DFT results

According to rev-vdW-DF2, adsorbed CoH(PF3)3 on Co/Si-terminated CoSi2(110) has an adsorbate Co–H bond length of 1.58 Å.